Relaxed structures from a DFT study of P on C's site at the C core of the basal 90° Shockley partial in SiC (P63mc)

They can include metastable forms and reference structures, such as a clean host or a free molecule. Learned potentials proposed many of the starting structures, and made any amorphous part.

The defect in the dipole's cell (C447PSi448, charge +1), relaxed in r2SCAN:
896
Lattice="19.5527 -20.1928 -1.5565 17.7566 20.1928 1.5522 0 0 12.3107" pbc="T T T"
Si 8.987 -2.398 -0.183
C 8.897 -5.515 -0.067
C 5.474 -2.965 -0.052
C 17.577 -17.965 -0.015
Si 19.364 -17.338 -0.01
C 19.453 -15.447 -0.011
Si 15.937 -14.795 -0.011
Si 21.239 -14.817 -0.012
C 15.971 -12.905 -0.011
C 21.283 -12.917 -0.013
Si 14.206 -12.277 -0.011
Si 19.511 -12.284 -0.012
Si 24.852 -12.301 -0.02
C 14.207 -10.403 -0.012
C 19.521 -10.394 -0.011
C 24.866 -10.393 -0.014
Si 12.432 -9.795 -0.014
Si 17.743 -9.765 -0.011
Si 23.084 -9.75 -0.012
Si 28.434 -9.757 -0.015
C 12.416 -7.921 -0.019
C 17.723 -7.872 -0.01
C 23.077 -7.842 -0.009
C 28.443 -7.83 -0.008
Si 8.888 -7.367 -0.037
Si 14.176 -7.287 -0.012
Si 19.492 -7.239 -0.009
Si 24.859 -7.195 -0.008
Si 30.235 -7.204 -0.017
C 14.136 -5.409 -0.009
C 19.439 -5.35 -0.007
C 24.831 -5.284 -0.003
C 30.262 -5.288 -0.021
Si 5.398 -4.852 -0.041
Si 10.654 -4.896 -0.019
Si 15.881 -4.751 -0.006
Si 21.204 -4.705 -0.008
Si 32.081 -4.689 -0.012
Si 26.62 -4.617 0.031
C 10.662 -3.062 -0.006
C 15.783 -2.859 0.001
C 21.089 -2.81 -0.01
C 32.164 -2.784 -0.017
Si 14.003 -2.258 0.002
Si 3.781 -2.248 0
Si 19.271 -2.198 -0.005
Si 24.644 -2.115 0.013
Si 30.374 -2.108 -0.029
C 13.806 -0.369 0.022
C 19.06 -0.313 -0.002
C 36.009 -0.303 -0.007
C 26.565 -2.683 0.092
C 4.028 -0.34 0.051
Si 12.024 0.226 0.06
Si 27.17 0.537 0.371
Si 9.496 0.216 1.209
C 8.102 -3.062 1.379
Si 25.08 0.534 1.405
C 8.96 2.088 1.419
C 20.228 -17.978 1.532
Si 22.03 -17.353 1.537
C 22.117 -15.46 1.529
C 16.805 -15.432 1.526
Si 18.581 -14.805 1.526
Si 23.914 -14.835 1.523
C 13.327 -12.884 1.528
C 18.623 -12.91 1.526
C 23.952 -12.93 1.521
Si 16.856 -12.28 1.527
Si 22.176 -12.287 1.525
C 11.551 -10.413 1.527
C 16.861 -10.398 1.527
C 22.191 -10.39 1.527
C 27.54 -10.405 1.523
Si 9.775 -9.814 1.524
Si 15.086 -9.778 1.527
Si 20.408 -9.758 1.528
Si 25.761 -9.749 1.525
C 9.768 -7.948 1.512
C 15.066 -7.895 1.526
C 20.393 -7.86 1.53
C 25.763 -7.829 1.53
Si 11.536 -7.334 1.526
Si 16.827 -7.257 1.529
Si 22.169 -7.223 1.53
Si 27.55 -7.185 1.535
C 6.259 -5.459 1.514
C 11.518 -5.473 1.528
C 16.777 -5.372 1.533
C 22.121 -5.329 1.532
C 27.558 -5.267 1.547
Si 8.051 -4.915 1.462
Si 13.253 -4.794 1.53
Si 18.531 -4.726 1.532
Si 23.894 -4.674 1.534
Si 29.385 -4.655 1.533
C 2.891 -2.868 1.539
C 13.184 -2.903 1.541
C 18.418 -2.833 1.535
C 23.778 -2.781 1.536
C 29.455 -2.759 1.533
Si 6.348 -2.574 1.505
Si 11.421 -2.321 1.526
Si 16.618 -2.218 1.542
Si 21.942 -2.174 1.534
Si 33.115 -2.174 1.527
C 1.343 -0.316 1.549
C 21.695 -0.293 1.531
C 33.359 -0.281 1.5
Si 19.897 0.328 1.541
Si 35.157 0.337 1.523
Si 29.925 0.394 1.524
C 3.346 2.199 1.548
C 19.726 2.22 1.543
Si 5.161 2.821 1.542
Si 10.758 2.763 1.519
Si 16.158 2.821 1.547
Si 21.47 2.864 1.54
Si 31.856 2.894 1.544
C 5.244 4.71 1.534
C 10.686 4.661 1.532
C 16.068 4.711 1.543
C 21.396 4.748 1.545
C 31.921 4.779 1.543
Si 7.055 5.316 1.509
Si 12.472 5.317 1.54
Si 17.84 5.354 1.543
Si 28.426 5.456 1.548
C 7.077 7.234 1.528
C 12.444 7.226 1.541
C 17.798 7.249 1.543
C 23.119 7.281 1.547
C 28.427 7.32 1.543
Si 10.656 7.857 1.538
Si 16.014 7.869 1.543
Si 21.342 7.884 1.544
Si 26.652 7.911 1.548
C 10.658 9.773 1.542
C 16.007 9.764 1.544
C 21.328 9.763 1.542
C 26.645 9.773 1.538
Si 14.23 10.402 1.544
Si 19.556 10.391 1.543
Si 24.869 10.376 1.54
C 24.868 12.246 1.534
C 14.252 12.308 1.547
C 19.569 12.282 1.544
Si 16.039 12.928 1.546
Si 21.343 12.886 1.54
C 16.096 14.823 1.548
C 21.381 14.769 1.54
Si 17.889 15.448 1.548
Si 27.662 -2.092 1.608
C 11.215 -0.426 1.583
C 16.399 -0.332 1.56
Si 3.139 0.313 1.567
Si 14.581 0.283 1.584
C 14.384 2.176 1.551
C 30.083 2.288 1.558
C 24.911 2.386 1.552
Si 26.662 2.99 1.602
C 26.665 4.845 1.574
Si 23.147 5.401 1.551
C 18.005 17.346 1.553
Si 16.253 17.994 1.551
P 6.858 -0.475 1.74
C 28.156 -0.24 1.737
C 8.498 -0.545 2.583
Si 8.857 -2.404 2.929
Si 8.889 -7.355 3.05
C 8.889 -5.492 3.029
Si 24.684 -2.119 3.045
C 24.411 -0.237 3.002
C 30.819 -0.249 3.014
Si 22.556 0.36 3.05
Si 7.943 2.735 2.987
C 7.952 4.648 3.03
C 17.572 -17.964 3.065
Si 19.359 -17.337 3.068
C 19.45 -15.445 3.066
Si 15.948 -14.781 3.066
Si 21.236 -14.815 3.066
C 15.977 -12.897 3.067
C 21.281 -12.915 3.064
Si 14.209 -12.279 3.068
Si 19.509 -12.284 3.066
Si 24.854 -12.302 3.059
C 14.209 -10.406 3.067
C 19.52 -10.393 3.067
C 24.867 -10.394 3.064
Si 12.434 -9.8 3.065
Si 17.742 -9.766 3.067
Si 23.084 -9.751 3.066
Si 28.434 -9.756 3.065
C 12.422 -7.931 3.061
C 17.722 -7.874 3.069
C 23.078 -7.842 3.068
C 28.443 -7.829 3.074
Si 14.178 -7.288 3.065
Si 19.491 -7.24 3.069
Si 24.86 -7.196 3.069
Si 30.235 -7.204 3.076
C 14.139 -5.41 3.066
C 19.437 -5.351 3.072
C 24.834 -5.287 3.07
C 30.263 -5.288 3.084
Si 5.4 -4.851 3.079
Si 10.637 -4.851 3.053
Si 15.88 -4.749 3.072
Si 21.202 -4.707 3.071
Si 32.087 -4.697 3.074
Si 26.623 -4.619 3.076
C 5.484 -2.969 3.087
C 10.607 -2.96 3.059
C 15.778 -2.855 3.08
C 21.083 -2.815 3.071
C 32.183 -2.802 3.078
C 26.573 -2.687 3.079
Si 3.777 -2.254 3.085
Si 13.992 -2.252 3.088
Si 19.268 -2.199 3.075
Si 30.412 -2.111 3.07
C 13.712 -0.369 3.145
C 3.94 -0.344 3.127
C 19.05 -0.315 3.074
C 35.998 -0.302 3.074
Si 0.495 0.324 3.092
Si 17.253 0.31 3.087
Si 32.561 0.361 3.051
C 11.663 2.118 3.09
C 6.043 2.187 3.09
C 17.072 2.203 3.083
C 22.355 2.246 3.082
C 32.709 2.255 3.076
C 27.526 2.376 3.148
Si 13.459 2.783 3.091
Si 18.827 2.843 3.08
Si 24.071 2.928 3.102
Si 34.482 2.872 3.076
Si 29.276 2.998 3.093
C 13.377 4.68 3.082
C 18.741 4.729 3.081
C 24.031 4.8 3.101
C 29.3 4.85 3.083
Si 9.761 5.285 3.067
Si 15.159 5.335 3.083
Si 20.501 5.372 3.083
Si 25.783 5.442 3.107
Si 31.07 5.435 3.082
C 9.758 7.21 3.076
C 15.122 7.238 3.082
C 20.463 7.261 3.083
C 25.77 7.309 3.091
Si 7.979 7.869 3.07
Si 13.334 7.861 3.082
Si 18.683 7.875 3.082
Si 23.994 7.899 3.086
Si 29.311 7.915 3.082
C 13.332 9.767 3.083
C 18.671 9.763 3.082
C 23.984 9.767 3.08
Si 11.554 10.421 3.082
Si 16.898 10.397 3.083
Si 22.211 10.384 3.081
C 11.569 12.344 3.085
C 16.918 12.297 3.084
C 22.217 12.266 3.08
Si 18.698 12.914 3.084
Si 23.992 12.855 3.073
Si 13.367 12.951 3.084
C 18.753 14.807 3.086
C 13.412 14.851 3.085
Si 20.536 15.421 3.083
Si 15.221 15.466 3.087
C 15.328 17.365 3.088
Si 18.907 17.979 3.093
Si 11.843 0.218 3.192
Si 5.657 0.352 3.313
Si 27.875 0.564 3.443
Si 8.38 0.228 4.351
C 8.066 -3.008 4.505
Si 29.969 0.539 4.472
C 8.797 2.087 4.514
C 20.223 -17.975 4.607
Si 22.024 -17.348 4.613
C 22.114 -15.455 4.604
C 16.803 -15.434 4.605
Si 18.58 -14.806 4.606
Si 23.91 -14.828 4.602
C 13.324 -12.891 4.607
C 18.622 -12.911 4.605
C 23.95 -12.925 4.599
Si 16.856 -12.28 4.607
Si 22.174 -12.285 4.603
C 11.552 -10.414 4.604
C 16.861 -10.397 4.607
C 22.19 -10.388 4.605
C 27.539 -10.406 4.6
Si 9.776 -9.816 4.601
Si 15.086 -9.776 4.606
Si 20.408 -9.756 4.606
Si 25.761 -9.747 4.603
C 9.77 -7.952 4.588
C 15.065 -7.892 4.606
C 20.394 -7.857 4.607
C 25.762 -7.826 4.608
Si 11.535 -7.332 4.593
Si 16.827 -7.257 4.607
Si 22.171 -7.219 4.607
Si 27.545 -7.175 4.613
C 6.263 -5.472 4.602
C 11.516 -5.467 4.588
C 16.775 -5.372 4.611
C 22.128 -5.323 4.609
C 27.536 -5.242 4.626
Si 8.027 -4.879 4.562
Si 13.257 -4.803 4.607
Si 18.53 -4.726 4.611
Si 23.905 -4.667 4.607
Si 29.34 -4.604 4.609
C 2.887 -2.866 4.621
C 13.193 -2.922 4.617
C 18.416 -2.834 4.614
C 23.812 -2.765 4.599
C 29.338 -2.63 4.605
Si 11.43 -2.373 4.634
Si 6.383 -2.303 4.61
Si 16.619 -2.218 4.619
Si 21.953 -2.172 4.603
Si 33.126 -2.174 4.608
C 1.342 -0.316 4.646
C 16.412 -0.332 4.626
C 21.696 -0.293 4.58
C 33.359 -0.282 4.606
Si 14.606 0.286 4.645
Si 19.896 0.327 4.603
Si 35.153 0.338 4.616
Si 25.12 0.386 4.6
C 3.359 2.197 4.638
C 14.4 2.179 4.625
C 19.721 2.22 4.617
C 24.958 2.284 4.633
C 30.14 2.39 4.621
Si 10.693 2.69 4.605
Si 16.165 2.824 4.622
Si 21.464 2.864 4.618
Si 31.89 2.936 4.617
C 10.655 4.621 4.612
C 5.248 4.715 4.624
C 16.073 4.713 4.621
C 21.394 4.75 4.621
C 26.663 4.832 4.649
C 31.94 4.808 4.618
Si 7.062 5.308 4.593
Si 12.456 5.298 4.618
Si 17.842 5.355 4.621
Si 23.141 5.414 4.628
Si 28.426 5.445 4.631
C 7.08 7.229 4.606
C 12.436 7.216 4.619
C 17.799 7.25 4.621
C 23.115 7.289 4.625
C 28.427 7.314 4.624
Si 10.654 7.858 4.616
Si 16.015 7.87 4.62
Si 21.339 7.887 4.622
Si 26.652 7.91 4.627
C 10.658 9.774 4.619
C 16.007 9.765 4.621
C 21.327 9.765 4.62
C 26.645 9.771 4.617
Si 14.23 10.404 4.621
Si 19.556 10.392 4.621
Si 24.87 10.377 4.618
C 14.251 12.311 4.623
C 19.569 12.282 4.622
C 24.87 12.25 4.612
Si 16.04 12.929 4.623
Si 21.342 12.886 4.62
C 16.095 14.825 4.625
C 21.382 14.769 4.622
Si 17.889 15.449 4.626
C 18.004 17.35 4.631
Si 16.25 17.994 4.628
Si 27.381 -2.064 4.674
C 6.611 -0.391 4.711
Si 3.143 0.305 4.686
Si 5.183 2.829 4.651
Si 26.669 2.971 4.676
C 11.033 -0.542 4.844
C 26.895 -0.233 4.799
C 9.496 -0.559 5.554
Si 8.985 -2.392 5.986
C 17.574 -17.964 6.141
Si 19.361 -17.337 6.145
C 19.451 -15.446 6.144
Si 15.937 -14.795 6.144
Si 21.235 -14.814 6.143
C 15.971 -12.905 6.144
C 21.281 -12.914 6.142
Si 14.206 -12.277 6.144
Si 19.509 -12.283 6.143
Si 24.852 -12.297 6.136
C 14.207 -10.403 6.144
C 19.521 -10.393 6.144
C 24.866 -10.391 6.141
Si 12.432 -9.795 6.143
Si 17.743 -9.764 6.145
Si 28.434 -9.757 6.14
Si 23.084 -9.749 6.143
C 12.416 -7.921 6.139
C 17.723 -7.872 6.146
C 23.077 -7.841 6.146
C 28.443 -7.829 6.147
Si 8.887 -7.361 6.123
Si 14.176 -7.286 6.145
Si 19.492 -7.239 6.147
Si 24.859 -7.194 6.147
Si 30.235 -7.204 6.139
C 8.894 -5.509 6.096
C 14.135 -5.408 6.149
C 19.439 -5.35 6.149
C 30.261 -5.288 6.135
Si 10.652 -4.895 6.14
Si 5.409 -4.818 6.135
Si 21.204 -4.705 6.147
Si 32.081 -4.689 6.144
C 5.492 -2.926 6.132
C 21.089 -2.81 6.145
C 32.163 -2.784 6.138
Si 30.374 -2.107 6.126
C 24.235 -0.261 6.104
C 30.641 -0.216 6.079
Si 22.492 0.35 6.13
Si 32.493 0.371 6.124
C 11.691 2.119 6.146
Si 7.952 2.735 6.101
C 7.957 4.651 6.129
Si 9.761 5.288 6.147
Si 7.979 7.87 6.148
C 24.831 -5.284 6.153
Si 15.88 -4.75 6.151
Si 26.62 -4.616 6.187
C 10.66 -3.062 6.152
C 15.78 -2.858 6.158
C 26.565 -2.683 6.247
Si 13.999 -2.256 6.162
Si 3.788 -2.239 6.165
Si 19.271 -2.198 6.151
Si 24.644 -2.115 6.168
C 13.792 -0.368 6.186
C 4.053 -0.343 6.225
C 19.06 -0.313 6.154
C 36.003 -0.303 6.15
Si 12.001 0.226 6.232
Si 0.483 0.326 6.17
Si 17.248 0.311 6.168
C 6.094 2.152 6.186
C 17.07 2.203 6.164
C 22.346 2.245 6.152
C 32.697 2.256 6.155
C 27.515 2.353 6.227
Si 13.47 2.795 6.156
Si 18.828 2.84 6.16
Si 24.066 2.933 6.155
Si 29.268 2.946 6.176
Si 34.477 2.869 6.157
C 13.383 4.687 6.157
C 18.741 4.728 6.16
C 24.028 4.801 6.159
C 29.293 4.819 6.169
Si 15.162 5.338 6.158
Si 20.502 5.371 6.161
Si 25.783 5.44 6.181
Si 31.063 5.423 6.16
C 9.759 7.213 6.153
C 15.124 7.24 6.159
C 20.463 7.26 6.161
C 25.77 7.307 6.168
Si 13.335 7.86 6.157
Si 18.683 7.876 6.161
Si 23.994 7.899 6.163
Si 29.312 7.916 6.16
C 13.334 9.765 6.158
C 18.672 9.763 6.16
C 23.984 9.767 6.158
Si 11.556 10.416 6.159
Si 16.898 10.397 6.161
Si 22.211 10.384 6.159
C 11.575 12.332 6.163
C 16.918 12.297 6.162
C 22.218 12.266 6.158
Si 13.369 12.948 6.164
Si 18.698 12.915 6.161
Si 23.994 12.853 6.156
C 13.418 14.848 6.167
C 18.752 14.808 6.163
Si 20.534 15.425 6.165
Si 15.223 15.465 6.165
C 15.334 17.364 6.168
Si 18.905 17.978 6.176
Si 5.935 0.253 6.298
Si 27.17 0.537 6.526
Si 9.423 0.205 7.375
C 8.074 -3.032 7.523
Si 8.033 -4.884 7.615
Si 25.08 0.534 7.56
C 8.969 2.096 7.574
C 20.224 -17.977 7.685
Si 22.026 -17.351 7.683
C 22.115 -15.457 7.681
C 16.805 -15.432 7.682
Si 18.58 -14.805 7.682
Si 23.911 -14.83 7.67
C 13.327 -12.884 7.684
C 18.623 -12.91 7.682
C 23.95 -12.926 7.674
Si 16.856 -12.28 7.682
Si 22.175 -12.286 7.68
C 11.551 -10.413 7.683
C 16.861 -10.398 7.682
C 22.19 -10.388 7.682
C 27.54 -10.405 7.678
Si 9.775 -9.813 7.68
Si 15.086 -9.778 7.683
Si 20.408 -9.758 7.683
Si 25.761 -9.748 7.681
C 9.768 -7.946 7.668
C 15.066 -7.895 7.682
C 20.393 -7.859 7.685
C 25.763 -7.828 7.685
Si 11.534 -7.331 7.683
Si 16.828 -7.257 7.685
Si 22.169 -7.222 7.685
Si 27.55 -7.185 7.69
C 6.259 -5.46 7.669
C 11.514 -5.468 7.687
C 16.777 -5.372 7.688
C 22.121 -5.329 7.687
C 27.558 -5.266 7.702
Si 13.248 -4.791 7.687
Si 18.531 -4.726 7.688
Si 23.894 -4.674 7.689
Si 29.385 -4.655 7.688
C 2.887 -2.872 7.692
C 13.174 -2.899 7.7
C 18.417 -2.833 7.691
C 23.778 -2.781 7.691
C 29.455 -2.759 7.688
Si 6.376 -2.36 7.676
Si 11.406 -2.315 7.687
Si 16.617 -2.217 7.699
Si 21.942 -2.174 7.689
Si 33.114 -2.174 7.682
C 1.337 -0.315 7.703
C 16.397 -0.332 7.715
C 21.696 -0.293 7.686
C 33.356 -0.281 7.656
Si 3.139 0.308 7.717
Si 14.579 0.284 7.74
Si 19.898 0.328 7.696
Si 35.153 0.338 7.679
Si 29.925 0.394 7.68
C 3.346 2.2 7.703
C 14.384 2.177 7.707
C 19.726 2.22 7.698
C 30.082 2.287 7.714
C 24.911 2.386 7.707
Si 5.172 2.814 7.696
Si 10.757 2.761 7.674
Si 16.158 2.821 7.702
Si 21.471 2.864 7.696
Si 31.856 2.893 7.699
C 5.243 4.71 7.69
C 10.688 4.661 7.688
C 16.068 4.712 7.699
C 21.397 4.749 7.701
C 26.665 4.845 7.729
C 31.921 4.779 7.698
Si 7.053 5.318 7.666
Si 12.472 5.318 7.696
Si 17.84 5.354 7.698
Si 23.147 5.401 7.707
Si 28.426 5.455 7.704
C 7.076 7.236 7.683
C 12.444 7.227 7.697
C 17.798 7.25 7.699
C 23.119 7.281 7.703
C 28.427 7.32 7.698
Si 10.656 7.857 7.694
Si 16.014 7.869 7.699
Si 21.342 7.884 7.7
Si 26.652 7.911 7.704
C 10.658 9.774 7.697
C 16.007 9.764 7.699
C 21.329 9.763 7.698
C 26.645 9.772 7.695
Si 14.23 10.402 7.699
Si 19.558 10.393 7.699
Si 24.869 10.376 7.696
C 24.869 12.245 7.692
C 14.251 12.308 7.702
C 19.572 12.285 7.699
Si 16.039 12.928 7.702
Si 21.347 12.894 7.697
C 16.095 14.823 7.704
C 21.39 14.779 7.697
Si 17.888 15.447 7.704
C 18.002 17.345 7.71
Si 16.251 17.994 7.707
Si 27.662 -2.092 7.763
C 11.169 -0.423 7.757
Si 26.662 2.99 7.758
C 6.756 -0.522 7.903
C 28.156 -0.24 7.893
C 8.286 -0.53 8.631
Si 8.815 -2.363 9.063
Si 7.941 2.727 9.126
C 17.572 -17.964 9.22
Si 19.359 -17.337 9.223
C 19.45 -15.446 9.221
Si 15.948 -14.781 9.222
Si 21.236 -14.815 9.22
C 15.977 -12.897 9.222
C 21.281 -12.915 9.219
Si 14.209 -12.279 9.224
Si 19.509 -12.284 9.221
Si 24.854 -12.303 9.213
C 14.209 -10.406 9.222
C 19.521 -10.393 9.222
C 24.867 -10.394 9.219
Si 12.434 -9.799 9.22
Si 17.742 -9.766 9.223
Si 23.084 -9.751 9.221
Si 28.434 -9.757 9.22
C 12.422 -7.93 9.216
C 17.722 -7.874 9.224
C 23.078 -7.842 9.224
C 28.443 -7.829 9.23
Si 8.886 -7.347 9.201
Si 14.178 -7.287 9.22
Si 19.491 -7.24 9.224
Si 24.86 -7.196 9.224
Si 30.235 -7.204 9.231
C 8.882 -5.483 9.177
C 14.138 -5.409 9.221
C 19.438 -5.351 9.227
C 24.834 -5.287 9.225
C 30.263 -5.288 9.24
Si 5.408 -4.826 9.214
Si 10.624 -4.838 9.206
Si 15.88 -4.748 9.227
Si 21.202 -4.707 9.226
Si 32.087 -4.697 9.23
Si 26.623 -4.619 9.231
C 5.494 -2.943 9.219
C 10.579 -2.941 9.215
C 15.776 -2.854 9.235
C 21.084 -2.815 9.226
C 32.183 -2.802 9.234
C 26.573 -2.687 9.234
Si 3.781 -2.25 9.228
Si 13.989 -2.25 9.243
Si 19.269 -2.199 9.23
Si 24.685 -2.119 9.2
Si 30.412 -2.112 9.226
C 19.051 -0.315 9.228
C 35.995 -0.302 9.228
C 24.412 -0.237 9.157
C 30.819 -0.25 9.17
Si 0.49 0.325 9.242
Si 17.255 0.311 9.241
Si 22.556 0.36 9.205
Si 32.56 0.361 9.208
C 6.06 2.142 9.213
C 11.665 2.119 9.245
C 17.073 2.204 9.238
C 22.355 2.246 9.237
C 32.709 2.255 9.232
Si 13.459 2.784 9.247
Si 18.828 2.843 9.235
Si 34.481 2.872 9.231
Si 29.276 2.997 9.248
C 7.952 4.646 9.182
C 13.378 4.681 9.237
C 18.742 4.73 9.237
C 29.3 4.849 9.238
Si 9.76 5.284 9.221
Si 15.159 5.335 9.238
Si 20.502 5.372 9.238
Si 31.07 5.435 9.237
C 9.758 7.21 9.231
C 15.122 7.238 9.238
C 20.463 7.261 9.238
C 25.77 7.308 9.247
Si 7.979 7.87 9.225
Si 13.334 7.861 9.237
Si 18.683 7.876 9.237
Si 23.994 7.899 9.241
Si 29.311 7.915 9.238
C 13.332 9.767 9.239
C 18.672 9.764 9.237
C 23.984 9.766 9.235
Si 11.554 10.421 9.237
Si 16.898 10.398 9.238
Si 22.212 10.386 9.236
C 11.569 12.344 9.241
C 16.919 12.296 9.239
C 22.218 12.268 9.235
Si 18.699 12.915 9.239
Si 23.992 12.861 9.228
Si 13.366 12.951 9.239
C 18.753 14.807 9.241
C 13.412 14.851 9.24
Si 20.536 15.424 9.238
Si 15.22 15.466 9.242
C 15.327 17.365 9.243
Si 18.906 17.979 9.247
C 13.708 -0.367 9.299
C 3.965 -0.347 9.253
Si 11.835 0.22 9.346
Si 5.755 0.251 9.26
C 27.526 2.376 9.304
Si 24.071 2.928 9.257
C 24.031 4.8 9.256
Si 25.783 5.442 9.263
Si 27.875 0.564 9.599
Si 8.346 0.217 10.448
Si 29.969 0.54 10.628
Si 23.913 -14.834 10.749
C 9.77 -7.951 10.738
Si 11.533 -7.329 10.745
C 6.261 -5.475 10.743
C 11.513 -5.463 10.738
Si 8.023 -4.877 10.712
C 8.057 -3.006 10.657
Si 6.373 -2.307 10.748
C 21.696 -0.293 10.736
C 8.792 2.081 10.658
Si 7.062 5.305 10.741
C 20.226 -17.976 10.76
Si 22.026 -17.35 10.761
C 22.116 -15.459 10.757
C 16.803 -15.434 10.761
Si 18.581 -14.807 10.762
C 13.323 -12.891 10.762
C 18.623 -12.911 10.761
C 23.952 -12.929 10.752
Si 16.856 -12.28 10.762
Si 22.176 -12.287 10.757
C 11.552 -10.414 10.759
C 16.861 -10.397 10.762
C 22.191 -10.39 10.76
C 27.539 -10.407 10.756
Si 9.776 -9.815 10.753
Si 15.086 -9.776 10.761
Si 20.409 -9.757 10.761
Si 25.761 -9.748 10.759
C 15.066 -7.893 10.76
C 20.395 -7.858 10.763
C 25.762 -7.827 10.764
Si 16.827 -7.257 10.762
Si 22.171 -7.22 10.763
Si 27.545 -7.176 10.769
C 16.776 -5.372 10.765
C 22.128 -5.324 10.764
C 27.536 -5.243 10.781
Si 13.255 -4.802 10.759
Si 18.531 -4.726 10.766
Si 23.905 -4.667 10.763
Si 29.339 -4.604 10.765
C 2.887 -2.866 10.77
C 13.188 -2.921 10.77
C 18.417 -2.834 10.769
C 23.812 -2.765 10.755
C 29.338 -2.63 10.761
Si 11.424 -2.369 10.782
Si 16.62 -2.218 10.772
Si 21.953 -2.172 10.759
Si 33.126 -2.174 10.764
Si 27.38 -2.064 10.829
C 6.58 -0.402 10.784
C 1.347 -0.316 10.789
C 16.416 -0.332 10.778
C 33.359 -0.282 10.762
Si 3.148 0.308 10.793
Si 14.612 0.286 10.794
Si 19.896 0.327 10.758
Si 35.154 0.338 10.772
Si 25.119 0.386 10.756
C 3.356 2.198 10.78
C 14.401 2.18 10.78
C 19.721 2.22 10.773
C 24.958 2.284 10.788
C 30.14 2.39 10.777
Si 10.689 2.688 10.755
Si 5.179 2.827 10.752
Si 16.166 2.825 10.777
Si 21.464 2.864 10.773
Si 31.89 2.936 10.773
Si 26.669 2.971 10.831
C 10.654 4.62 10.767
C 5.247 4.713 10.761
C 16.073 4.714 10.776
C 21.394 4.75 10.777
C 26.663 4.832 10.805
C 31.94 4.808 10.774
Si 12.454 5.297 10.772
Si 17.842 5.356 10.776
Si 23.141 5.414 10.783
Si 28.426 5.445 10.787
C 7.08 7.228 10.76
C 12.436 7.216 10.774
C 17.8 7.251 10.776
C 23.115 7.288 10.78
C 28.427 7.313 10.779
Si 10.654 7.857 10.77
Si 16.015 7.87 10.776
Si 21.339 7.887 10.777
Si 26.652 7.909 10.782
C 10.658 9.774 10.774
C 16.007 9.765 10.776
C 21.327 9.765 10.775
C 26.645 9.77 10.771
Si 14.23 10.404 10.776
Si 19.557 10.393 10.776
Si 24.871 10.377 10.771
C 24.87 12.248 10.765
C 14.251 12.311 10.778
C 19.571 12.285 10.777
Si 16.039 12.929 10.778
Si 21.346 12.892 10.774
C 16.095 14.824 10.78
C 21.388 14.776 10.774
Si 17.888 15.449 10.779
C 18.001 17.349 10.785
Si 16.248 17.994 10.783
C 11.033 -0.539 10.994
C 26.894 -0.233 10.955
C 9.486 -0.554 11.685
C 30.642 -0.216 12.235
Si 5.812 0.351 12.226
Si 7.953 2.731 12.24
C 24.235 -0.261 12.26
Si 0.491 0.325 12.32
Si 17.249 0.31 12.322
Si 22.492 0.35 12.285
Si 32.494 0.371 12.28
C 11.69 2.118 12.299
C 6.069 2.193 12.306
C 17.07 2.203 12.319
C 22.346 2.245 12.308
C 32.697 2.256 12.31
Si 13.471 2.795 12.31
Si 18.828 2.84 12.315
Si 24.066 2.933 12.31
Si 29.267 2.946 12.331
Si 34.478 2.869 12.313
C 7.955 4.647 12.282
C 13.382 4.687 12.312
C 18.741 4.728 12.315
C 24.028 4.801 12.315
C 29.293 4.819 12.324
Si 9.76 5.287 12.3
Si 15.162 5.338 12.313
Si 20.502 5.371 12.316
Si 25.783 5.44 12.337
Si 31.063 5.424 12.315
C 9.758 7.212 12.308
C 15.124 7.239 12.314
C 20.463 7.26 12.316
C 25.77 7.307 12.323
Si 7.978 7.869 12.303
Si 13.335 7.86 12.312
Si 18.683 7.876 12.315
Si 23.994 7.899 12.318
Si 29.311 7.916 12.315
C 13.334 9.765 12.314
C 18.672 9.763 12.315
C 23.984 9.767 12.312
Si 11.556 10.416 12.314
Si 16.898 10.397 12.316
Si 22.211 10.384 12.313
C 11.575 12.332 12.318
C 16.918 12.297 12.317
C 22.217 12.265 12.312
Si 13.369 12.948 12.319
Si 18.698 12.915 12.316
Si 23.994 12.851 12.303
C 13.418 14.848 12.322
C 18.751 14.808 12.317
Si 20.534 15.424 12.313
Si 15.223 15.465 12.321
C 15.335 17.364 12.324
Si 18.906 17.978 12.325
C 27.515 2.353 12.383
